With LDA (VWN)+SOC, we obtain for ScAg2Ga (Fm-3m) a density of states within about 0.2 eV of the Fermi level of 0.369 states/eV per atom and a mean Fermi velocity of 6.376 10⁵ m/s.
Calculations on TaRu2Al (P4/mmm) with PBE yield a density of states within about 0.2 eV of the Fermi level of 0.118 states/eV per atom.
Calculations on NbWMo2 (Cmmm) with revTPSS yield a density of states within about 0.2 eV of the Fermi level of 0.448 states/eV per atom and a mean Fermi velocity of 7.516 10⁵ m/s.
Calculations on tetragonal diplatinum silicide (+1.12% shear strain between [100] and [001]) with RPBE yield a density of states within about 0.2 eV of the Fermi level of 0.258 states/eV per atom, a mean Fermi velocity of 10.38 10⁵ m/s, an energy relative to the unstrained cell of 0.361 meV/atom and a shear stress of 0.627 GPa.
With PBEsol, we obtain for LiAg2Si (Fm-3m) a density of states within about 0.2 eV of the Fermi level of 0.237 states/eV per atom, a mean Fermi velocity of 11.14 10⁵ m/s, a shear modulus (Hill average) of 38.79 GPa, a Young's modulus (Hill average) of 102.3 GPa, an elastic constant C11 of 116.4 GPa and an elastic constant C12 of 82.74 GPa.
With PBEsol+SOC, we obtain for AgTaW2 (Cmm2) a density of states within about 0.2 eV of the Fermi level of 0.621 states/eV per atom and a mean Fermi velocity of 4.639 10⁵ m/s.
Calculations on NiCuAl2 (P4/mmm) with r2SCAN yield a density of states within about 0.2 eV of the Fermi level of 0.213 states/eV per atom and a mean Fermi velocity of 9.642 10⁵ m/s.
Calculations on AlB2-type lutetium diboride (P6/mmm) with r2SCAN yield a density of states within about 0.2 eV of the Fermi level of 0.261 states/eV per atom, a mean Fermi velocity of 7.282 10⁵ m/s, a shear modulus (Hill average) of 183.1 GPa, a Young's modulus (Hill average) of 411.6 GPa, an elastic constant C11 of 442.3 GPa and an elastic constant C12 of 45.20 GPa.
Calculations on hexagonal vanadium diboride with LDA+SOC yield a density of states within about 0.2 eV of the Fermi level of 0.397 states/eV per atom and a mean Fermi velocity of 4.990 10⁵ m/s.
Calculations on CsCl-type cobalt aluminide with r2SCAN yield a density of states within about 0.2 eV of the Fermi level of 0.344 states/eV per atom, a mean Fermi velocity of 2.960 10⁵ m/s, a Drude plasma energy (mean over directions) of 3.795 eV and a resistivity times mean free path, ρλ (mean over directions) of 19.64 10⁻¹⁶ Ω m².
With LAK, we obtain for B2 IrAl (Pm-3m) (remark: doubtful) a density of states within about 0.2 eV of the Fermi level of 0.240 states/eV per atom and a mean Fermi velocity of 4.515 10⁵ m/s.
With PBEsol, we obtain for rock-salt titanium mononitride (Fm-3m) (+0.5% biaxial strain in the (110) plane) a density of states within about 0.2 eV of the Fermi level of 0.408 states/eV per atom, a mean Fermi velocity of 7.233 10⁵ m/s, a Drude plasma energy (mean over directions) of 7.855 eV, a resistivity times mean free path, ρλ (mean over directions) of 6.019 10⁻¹⁶ Ω m², an energy relative to the unstrained cell of 0.871 meV/atom and a mean in-plane stress, positive in tension of 3.026 GPa. Measurements on unstrained TiN (Fm-3m) find a plasma energy of 7 eV.
Calculations on WGeSi (I4mm) with revPBE yield a density of states within about 0.2 eV of the Fermi level of 0.146 states/eV per atom.
Calculations on fcc Ca (Fm-3m) with r2SCAN yield a density of states within about 0.2 eV of the Fermi level of 1.163 states/eV per atom, a mean Fermi velocity of 4.496 10⁵ m/s, a Drude plasma energy (mean over directions) of 4.621 eV and a resistivity times mean free path, ρλ (mean over directions) of 12.78 10⁻¹⁶ Ω m².
Calculations on rock-salt scandium arsenide (Fm-3m) (+2% biaxial strain in the (001) plane) with r2SCAN yield a density of states within about 0.2 eV of the Fermi level of 0.106 states/eV per atom, a Drude plasma energy (mean over directions) of 2.401 eV, a Drude plasma energy (in the basal plane) of 2.349 eV, a Drude plasma energy (along c) of 2.503 eV, a resistivity times mean free path, ρλ (mean over directions) of 58.46 10⁻¹⁶ Ω m² and a resistivity times mean free path, ρλ (in the basal plane) of 60.70 10⁻¹⁶ Ω m².
With PBEsol, we obtain for SiOs (Pm-3m) a density of states within about 0.2 eV of the Fermi level of 0.131 states/eV per atom, a shear modulus (Hill average) of 141.8 GPa, a Young's modulus (Hill average) of 369.4 GPa, an elastic constant C11 of 616.7 GPa, an elastic constant C12 of 159.0 GPa and an elastic constant C44 of 101.9 GPa.
Calculations on beta-brass (CuZn) (Pm-3m) (+1% biaxial strain in the (111) plane) with PBEsol yield a density of states within about 0.2 eV of the Fermi level of 0.246 states/eV per atom, a mean Fermi velocity of 13.35 10⁵ m/s, a Drude plasma energy (mean over directions) of 9.730 eV, a Drude plasma energy (in the basal plane) of 9.723 eV, a Drude plasma energy (along c) of 9.744 eV and a resistivity times mean free path, ρλ (mean over directions) of 7.054 10⁻¹⁶ Ω m².
Calculations on TaNbP2 (P4/mmm) with BLYP yield a density of states within about 0.2 eV of the Fermi level of 0.737 states/eV per atom.
With AM05, we obtain for CuAl3 (I4/mmm) a density of states within about 0.2 eV of the Fermi level of 0.344 states/eV per atom and a mean Fermi velocity of 12.65 10⁵ m/s.
Calculations on ZrNbC (R3m) with r2SCAN yield a density of states within about 0.2 eV of the Fermi level of 0.633 states/eV per atom, a mean Fermi velocity of 4.067 10⁵ m/s, a Drude plasma energy (mean over directions) of 4.549 eV, a Drude plasma energy (in the basal plane) of 4.307 eV, a Drude plasma energy (along c) of 4.997 eV and a resistivity times mean free path, ρλ (mean over directions) of 11.02 10⁻¹⁶ Ω m².
Calculations on Pd (Fm-3m) with PBEsol yield a density of states within about 0.2 eV of the Fermi level of 2.138 states/eV per atom, a mean Fermi velocity of 2.968 10⁵ m/s, a Drude plasma energy (mean over directions) of 7.458 eV and a resistivity times mean free path, ρλ (mean over directions) of 4.086 10⁻¹⁶ Ω m². Experimentally, it has a plasma energy of 5.5 eV.
With r2SCAN, we obtain for Au5Ag (R32) a density of states within about 0.2 eV of the Fermi level of 0.281 states/eV per atom, a Drude plasma energy (mean over directions) of 8.159 eV, a Drude plasma energy (in the basal plane) of 8.289 eV, a Drude plasma energy (along c) of 7.894 eV, a resistivity times mean free path, ρλ (mean over directions) of 9.556 10⁻¹⁶ Ω m² and a resistivity times mean free path, ρλ (in the basal plane) of 9.230 10⁻¹⁶ Ω m².
Calculations on beta-tin (I41/amd) (-0.8% biaxial strain in the (001) plane) with revPBE yield a density of states within about 0.2 eV of the Fermi level of 0.448 states/eV per atom and a mean Fermi velocity of 13.20 10⁵ m/s.
With PBEsol, we obtain for AlB2-type NbB2 (P6/mmm) a density of states within about 0.2 eV of the Fermi level of 0.334 states/eV per atom, a mean Fermi velocity of 8.278 10⁵ m/s, a shear modulus (Hill average) of 223.3 GPa, a Young's modulus (Hill average) of 537.8 GPa, an elastic constant C11 of 626.2 GPa and an elastic constant C12 of 121.7 GPa. Experiment gives NbB2 (P6/mmm) a Young's modulus of 637 GPa (ε, AlB2 type).